Computed values

Calculations on interstitial H next to interstitial N in monoclinic HfO2 (P21/c) (net spin 0 μB at charge 0 and 1 μB at charge -1) with DD-r2SCAN (remark: a lower electronic state was found; one charge is never the lowest (negative U); such values missed their lab check) yield a vertical photoionization energy for electron emission from charge state -1 of 5.41 eV.
Calculations on the sodium interstitial in quartz (SiO2) (P3221, No. 154) (spin magnetic moments of 1 and 0 μB in charge states 0 and -1, respectively, metastable in charge state -1) with HSE06 hybrid DFT (remark: one charge is never the lowest (negative U); such energies were too low in their lab check) yield a vertical photoionization energy for electron emission from charge state -1 of 4.79 eV and a vertical transition energy for radiative hole capture, initial charge state -1 of 3.03 eV.
Calculations on nitrogen-site antimony in beta-Si3N4 (P63/m, No. 176) (N sublattice position coordinated by 3 Si atoms, mean separation 1.74 Å, total spin magnetization 1 μB (charge state -3), 0 μB (charge state -4)) with HSE06 hybrid DFT (remark: it has rearranged away from the named sites; one charge is never the lowest (negative U); an unsure charge correction; such energies were too low in their lab check) yield a vertical photoionization energy for electron emission from charge state -4 of 1.56 eV and a vertical transition energy for radiative hole capture, initial charge state -4 of 4.21 eV.
With DD-r2SCAN, we obtain for interstitial gallium in InGaZnO4 (P2/m, No. 10) (cation-ordered cell, M = 1 μB at charge +2, M = 0 μB at charge +1, metastable structure in charge state +1) (remark: one charge is never the lowest (negative U); the same atoms are lower as another defect; such values missed their lab check) a vertical photoionization energy for electron emission from charge state +1 of 1.71 eV, a vertical transition energy for radiative hole capture, initial charge state +1 of 2.37 eV and a Franck-Condon photoionization energy for hole release from charge +2 of 4.08 eV.